{"formula": "disordered RuO2 layer on Ru(0001), with 3.8 OH per nm² (a model of ruthenium's native oxide)", "case": "reaction Hf(NMe2)4 → C8H23HfN4* + H* (by C-H scission; Hf(NMe2)4 = tetrakis(dimethylamido)hafnium) at a full inhibitor layer of acetic acid (bound by AcOH + OH* → C2H3O2* + H2O; 3.8 per nm²), 1.57 nm² cell, gas at 10 Pa", "xc": "transition-state theory on r2SCAN+rVV10", "remark": "not checked against measurements; one patch of a glass that a learned potential made; with estimated vibrations", "log10 of the frequency factor for reaction of the adsorbed molecule in s⁻¹ at 250 °C": 13.1, "log10 of the rate constant from the adsorbed state in s⁻¹ at 250 °C": 0.2}